With r2SCAN on HSE06 geometries, we obtain for a defect pair of Zr-site Al and Hf-site W in HZO (HfZrO₄) (Pc, No. 7) (polar orthorhombic phase, Hf and Zr in alternate (001) planes, charge -1, spin 1, about C1 symmetry, nucleus: Al with 6 O at 1.89 to 2.08 Å, part of the defect, 3.19 Å from the atom with the most spin) (remark: the isotropic part lacks core polarization) an isotropic ²⁷Al HFCC of 11.3 MHz and an axial part b of the aluminum-27 hyperfine interaction (A∥ = A_iso + 2b) of 0.73 MHz.

With HSE06 on r2SCAN geometries, we obtain for a Ga atom (bonded to 4 O at 1.85 to 1.88 Å) in amorphous indium gallium zinc oxide with an atomic ratio of In:Ga:Zn = 1:4:1 (defect-free, quenched sample 3) (remark: such values missed their lab check; a learned potential made the glass) a ⁷¹Ga quadrupolar coupling constant C_Q of 14.3 MHz.

Calculations on an O atom (neighbours Ga at 1.83 Å (which has 4 O), Zn at 1.92 Å (4 O), Zn at 2.03 Å (4 O), Zn at 2.14 Å (3 O); 2.46 Å from the defect) at an O vacancy (charge 0; the missing O was bonded to 1 Ga and 2 Zn; nearest metals Zn at 1.6 Å, Zn at 1.6 Å, Ga at 2.4 Å, Zn at 2.7 Å and Zn at 2.8 Å) in gallium zinc oxide (amorphous, 1 Ga per 5 Zn) (1 eV broadening, energy scale calibrated to ZnO's measured peak) with r2SCAN with a full core hole (remark: such values missed their lab check; a learned potential made the glass) yield a X-ray absorption onset E_onset at the O K edge (0.25 Mb criterion) of 532.36 eV, a centre of gravity of the oxygen K-edge X-ray absorption spectrum over 528–548 eV of 538.70 eV, an oxygen K-edge absorption peak energy (1st of 2 peaks) of 536.6 eV and an O K-edge NEXAFS peak energy (2nd peak out of 2) of 543.3 eV.

Calculations on the etch step (*Si)(*SiF)SiF2 + F2(g) → (*SiF)SiF3 + *SiF (F2 breaking the Si-Si back bond; once the site has reacted with 1 F2) on F-covered Si(110) with one adatom bound to each topmost Si (1.25 nm² cell) with r2SCAN+rVV10 (remark: not checked against measurements) yield an E_rxn (product minus isolated reactants) of -8.51 eV.

Calculations on F⁻ attack on a HfF₃-OHf(OH)₃ cluster representing HfO₂ with Hf–O bond rupture in aqueous medium (3 further explicit waters, etchant at 1 mol/L, a path on which the metal first binds the new group) with B3LYP-D4/C-PCM (remark: this method missed its lab check; the metal has fewer neighbors than in many solids, so may react far more easily than its film; the metal may hold too few waters; ωB97M-V's barriers on metals are below measured ones; forms with a further bridge, which can be much lower, were left out) yield a rise in G at 25 °C evaluated between the same two points as the ωB97M-V barrier of 67.2 kJ/mol.

Calculations on Sc-doped layered hexagonal ZnO with charge-compensating cation vacancies (Sc on 8.33%, vacancies on 4.17% of cation sites), layers held flat (stress-free, one quasi-random Zn42Sc4O48 cell) with r2SCAN+rVV10 yield a unit-cell parameter a of 3.426 Å and a c-axis lattice parameter of 4.460 Å.

Calculations on cleavage of SiH₂I₂* into SiH₂I* + I* on a CoSi₂(111) slab terminated by Si and pre-covered by 6.3 CH₂CHCH₂ per nm² (1.12 nm² cell) with harmonic transition-state theory on r2SCAN+rVV10//rev-vdW-DF2 (remark: the same calculation in rev-vdW-DF2 missed its lab check on clean surfaces' barriers; the surface itself rearranges; the search may have missed a lower arrangement of the layer; a lower path may have been missed; no saddle, and the path may rise further) yield a log₁₀ of the forward rate constant k_f (s⁻¹) at 200 °C of -9.9, a log₁₀ of the forward rate constant k_f (s⁻¹) at 300 °C of -5.7, a log₁₀ of the forward rate constant k_f (s⁻¹) at 400 °C of -2.8 and a log10 of the probability of reaction per impinging gas molecule at 300 °C, provided the layer does not block it of -18.8.

With DFT (r2SCAN), we obtain for Cl migration by the vacancy mechanism in rutile GeO2 (P42/mnm) (path: the lowest for long-range travel, on O's site, paired with a vacancy of O, charge +3) (remark: the pair may not be bound; a rival form or path lies close; not checked against measurements) a pressure derivative of the migration barrier, dE_m/dP of 1.9 Å3, a rate of change of the diffusion barrier with equibiaxial tensile strain in the (001) plane of -20 meV/%, a lower limit over orientations of the slope of hopping barrier versus tensile strain, uniaxial loading along [100] of -40 meV/% and a maximum strain derivative of the migration barrier over orientations, uniaxial stress along [100] (tensile strain positive) of 30 meV/%.

With DFT (r2SCAN), we obtain for a Zn atom (bonded to 5 O; 3.21 Å from the defect) at an O vacancy holding two H (charge 0; as two H on metals; the missing O was bonded to 2 In and 1 Zn; nearest metals Zn at 1.9 Å, In at 2.2 Å, In at 2.4 Å, Zn at 3.2 Å and In at 3.4 Å) in indium zinc oxide (amorphous, 5 In per 1 Zn) (remark: not checked against measurements; a learned potential made the glass; the structure isn't a minimum in HSE06; with the core hole its sign may differ) an initial-state Zn 1s core-level binding energy shift relative to the Zn average in the defect-free film of -0.03 eV and a Zn 1s binding energy shift in the initial-state approximation, relative to the same atom without the defect of 0.16 eV.

Calculations on cleavage fracture on a (0001) plane decorated with Pb_Ru substitutional defects in ruthenium metal (Ru) (P6₃/mmc, No. 194) (3.95 Pb per nm² or 1 per 4 primitive cells of the plane, neutral cell, cut between atomic planes 2.13 Å apart) with r2SCAN+rVV10 on r2SCAN geometries (remark: not checked against measurements; r2SCAN probably overstates the clean faces' magnetism) yield a W_sep(with Pb) − W_sep(pure) per Pb atom for rigid cleavage of -2.62 eV, a peak cohesive stress in unrelaxed cleavage, approximated by the stress at r2SCAN's peak-stress opening of 31.8 GPa and an estimated change in peak cohesive stress (σ_max − σ_max,pure)/σ_max,pure at the r2SCAN peak-traction opening of -24.4 %.

With PBE0-D3(BJ)//ωB97X-D3(BJ), we obtain for the gas-phase dissociative ionization e⁻ + TiH(vinyl)3 → TiH(vinyl)2⁺ + C2H3 + 2 e⁻ (remark: not checked against measurements) a thermochemical reaction threshold ΔE(0 K) of 9.55 eV.

Calculations on a defect pair of a monovacancy and a H interstitial defect in diamond-cubic germanium (in its lowest form at each charge) with DD-r2SCAN (remark: the spin is unsure) yield a (-1/-2) double acceptor level above the valence band of 0.42 eV, a pressure coefficient of ε(-1/-2) − E_V of -2 meV/GPa and a d(E_C − E_T)/dp, -1/-2 level of 50 meV/GPa.

With PBEsol on HSE06 geometries, we obtain for Pd on Si's site in beta-Si3N4 (P63/m) (charge +1, spin 1/2, about Cs symmetry, nucleus: N with 2 Si at 1.75 Å and 1 Pd at 1.98 Å, 1.98 Å from the atom with the most spin) an isotropic hyperfine parameter A_iso of ¹⁴N of 3.56 MHz, an axial part b of the ¹⁴N hyperfine interaction (A∥ = a_iso + 2b) of 8.32 MHz, a quadrupolar coupling constant C_Q for nitrogen-14 of 3.42 MHz and an integrated spin magnetization in the atom's Voronoi volume of 0.155 electrons.

Calculations on V_O + H near the interface of a-ZrO₂ on a-Al₂O₃ (0.1 Å into the amorphous Al2O3 from interface 1) with DFT (r2SCAN) (remark: one site in one model; the glass itself may hold the carrier; the same calculation in HSE06 missed its lab check) yield a defect level (+1/0) above E_V of a-ZrO₂ of 3.80 eV.

With r2SCAN-D4//ωB97X-D3(BJ), we obtain for the gas-phase dissociative electron attachment e⁻ + Cu(OH)(iPr-amd) → Cu(iPr-amd)⁻ (rearranged) + OH (iPr-amd: N,N'-diisopropylacetamidinato) (remark: not checked against measurements; the double hybrid and the other functionals disagree) a thermochemical reaction threshold ΔE(0 K) of 2.48 eV.

With transition-state theory on RPBE with PBEsol's prefactor, we obtain for Zr/Rh(100), single adatom at a close-packed step (remark: the same calculation in r2SCAN+rVV10 missed its lab check on barriers) a per-path rate constant for hopping along the foot of the step at 25 °C of 3000 s⁻¹, a per-path rate constant for hopping along the foot of the step at 100 °C of 200000 s⁻¹, a per-path rate constant for hopping along the foot of the step at 250 °C of 2.4e+07 s⁻¹ and a per-path rate constant for hopping along the foot of the step at 400 °C of 3.4e+08 s⁻¹.

With r2SCAN+rVV10, we obtain for bare Pd(111) following fluorine adsorption, 22.9 × 10¹⁴ cm⁻² F added (0.79 nm² cell) (remark: a rebuilt layer, which a real surface needn't reach; r2SCAN+rVV10's magnetism here may be an artefact) a mean net Bader charge before modification, lifted surface Pd atoms bonded to 4 added F atoms of -0.04 e, a mean Bader charge after the modification, lifted surface Pd bonded to 4 F of the added atoms of 1.18 e, an average length of the intact Pd–Pd back bonds before surface modification, for a lifted surface Pd that binds 4 added F of 2.751 Å and an avg. d(Pd–Pd) of intact backbonds after modification (lifted surface Pd bound to 4 added F) of 2.790 Å.

With r2SCAN on r2SCAN+rVV10 geometries, we obtain for the reaction Ge-Se + HF → Ge-F + H-Se of one molecule with one Ge-Se bond in a-GeSe₂ (at one 2.38 Å bond picked as typical, with the attacked Ge bonded to 4 Se, and the leaving Se to 2 Ge at an angle of 80° to the bond) (remark: barely checked against measurements; a learned potential made the glass; probably about 0.2 eV too low, to judge by coupled cluster on molecules) a transition-state energy relative to the gas-phase molecule and pristine glass of 1.06 eV and an activation barrier ΔE‡ referenced to the molecule's most stable precursor state at the bond of 1.30 eV.

With hybrid DFT (HSE06), we obtain for interstitial Mo in Al7BN8 (Cm) (an ordered alloy, with the pure elements as reservoirs) (remark: a lower state may be missing; an unsure finite-size correction; a hybrid suits this metal reservoir poorly; not checked against measurements) a formation energy at the VBM for charge state +5 of -2.95 eV.

With DFT (r2SCAN), we obtain for the fluorine-on-oxygen substitutional defect in amorphous indium-gallium-zinc oxide (In:Ga:Zn molar ratio of 2:1:2) (remark: a learned potential made the glass; not checked against measurements; some of the neutral vacancies are shallow in r2SCAN, and may ionise in a larger cell) a standard deviation over sites of the Fermi level, counted upwards from the conduction band minimum, at which the ion takes two electrons and parts into a neutral O vacancy and a distant ion (charge +1) of 0.19 eV.

Calculations on the reaction Zr-O + H2S → Zr-SH + H-O of one molecule with one Zr-O bond in a-ZrO₂ (lowest found in a search over such bonds) with r2SCAN+rVV10 (remark: barely checked against measurements; a learned potential made the glass; probably about 0.2 eV too low, to judge by coupled cluster on molecules; the search is unsure in glasses with a metal; the molecule may have easier ways to react; the attacked bond doesn't fully break) yield a transition-state energy relative to the gas-phase molecule and pristine glass of 1.00 eV.

Calculations on niobium(IV) carbide (NbC) (Fm3̄m, No. 225) (in tension along [111], other stresses relaxed) with DFT (r2SCAN) (remark: past the first instability in r2SCAN) yield an interatomic distance of the most elongated Nb-C neighbor pair at 12.5% strain in tension of 2.302 Å, an interatomic distance of the most elongated Nb-C neighbor pair at 15% strain in tension of 2.317 Å, an interatomic distance of the most elongated Nb-C neighbor pair at 17.5% strain in tension of 2.332 Å, an interatomic distance of the most elongated Nb-C neighbor pair at 20% strain in tension of 2.348 Å, an interatomic distance of the most elongated Nb-C neighbor pair at 22.5% strain in tension of 2.364 Å and an interatomic distance of the most elongated Nb-C neighbor pair at 25% strain in tension of 2.379 Å.

Calculations on polar Pca2₁ HfO₂ containing Be on 3.12% of cation sites together with compensating O-site vacancies on 1.56% of O sites ((001) film at 0% biaxial strain, one quasi-random Hf31BeO63 cell, uniform polarization reversal through the tetragonal structure) with DFT-PBEsol (remark: not checked against measurements; the tetragonal structure is distorted) yield an energy barrier to polarisation reversal, ΔE_b of 47.8 meV per formula unit, an energy of the switched state relative to the initial state, with the dopant sites unchanged of 4.1 meV per formula unit and a half the switched polarization along c of 50.5 μC/cm2.

Calculations on interstitial H near the interface of Al2O3 on cation-terminated In0.5Ga0.5As(001) (0.6 Å into the amorphous Al2O3 from interface 1, the upper cation-terminated (001) face of In0.5Ga0.5As against Al2O3, bonded to 1 O at charge +1, bonded to 1 O at charge -1, Fermi level at the VBM of In0.5Ga0.5As, against H2 molecules) with HISS (remark: one site in one model; includes a wider rearrangement of the stack; the H stays a proton, with its electrons on the stack's own atoms; not checked against measurements) yield a formation energy of the -1 charge state of 1.96 eV.